[r²SCAN+rVV10] BiSbS3 (space group C2/m, No. 12): maximum phonon frequency = 324 cm^-1, highest zone-centre LO frequency = 324 cm^-1
[r²SCAN + SOC] SnAgEr (space group P63mc, No. 186) (remark: The undoped crystal's own electrons and holes change the coefficient by 10 μV/K or more up to 10²⁰ per cm³ at 300 K, up to 10²⁰ at 600 K and up to 10²¹ at 900 K, and the second set's often at heavier doping and lower temperature too. Those values, of which some even have their sign reversed, hang on the overlap, and on giving electrons and holes the same relaxation time. r2SCAN can close a real gap. In the DFT code and without spin-orbit coupling, HSE06 gives these bands no gap): intrinsic carrier concentration at 300 K = 4.4e+20 cm^-3, intrinsic carrier concentration at 600 K = 4.7e+20 cm^-3, intrinsic carrier concentration at 900 K = 5.2e+20 cm^-3
[r²SCAN] BaCa(HPO4)2 (space group P21/c): u_rms(Ba) along a at 298 K = 0.096 Å, square root of the b-axis mean-square displacement of Ba at 298 K = 0.090 Å, rms thermal displacement of Ba atoms parallel to c at 298 K = 0.098 Å, u_rms(Ca) along a at 298 K = 0.085 Å, square root of the b-axis mean-square displacement of Ca at 298 K = 0.087 Å, rms thermal displacement of Ca atoms parallel to c at 298 K = 0.106 Å
[r²SCAN] AgZr5Sb3 (space group P63/mcm, No. 193): centroid of the Zr-projected phonon DOS = 155 cm^-1, centroid of the Ag-projected phonon DOS = 118 cm^-1, centroid of the Sb-projected phonon DOS = 133 cm^-1
[r²SCAN] ScYSe3 (space group Pnma, No. 62), temp. 300 K: median mean free path Λ of thermal energy carriers = 8.2 nm, median group velocity of heat-carrying phonons = 1.8 km s⁻¹, median relaxation time of heat-carrying phonons = 4.9 ps
[r²SCAN] Ba2SiO2S2 (space group P21/m, No. 11): vibrational Helmholtz free energy at 50 K = 51 meV atom⁻¹, vibrational Helmholtz free energy at 100 K = 48 meV atom⁻¹, vibrational Helmholtz free energy at 200 K = 32 meV atom⁻¹, vibrational Helmholtz free energy at 298 K = 6 meV atom⁻¹, vibrational Helmholtz free energy at 600 K = -110 meV atom⁻¹, vibrational Helmholtz free energy at 1000 K = -321 meV atom⁻¹
[r²SCAN] NbSnScO6 (space group P42nm, No. 102), temp. 300 K: median mean free path Λ of thermal energy carriers = 43 nm, median group velocity of heat-carrying phonons = 3.9 km s⁻¹, median relaxation time of heat-carrying phonons = 11 ps
[r²SCAN] Hf2Te (space group C2/m, No. 12), temp. 300 K (remark: metallic, and in good metals electrons carry most of the heat; the lattice part leaves out scattering by electrons, so may be too high): electronic thermal conductivity from the Wiedemann–Franz law at 300 K = 6.3 W/m-K, phonon thermal conductivity (κ_ph) = 3.2 W/m-K, κ_L (isotopically pure) = 3.3 W/m-K, lattice thermal conductivity κ_L for 100 nm grains = 2.2 W/m-K, thermal diffusivity due to phonons = 1.9 mm²/s, ρc_v = 1.67 MJ/(m³ K), heat-capacity-weighted relative anharmonic linewidth (% of phonon frequency) = 0.74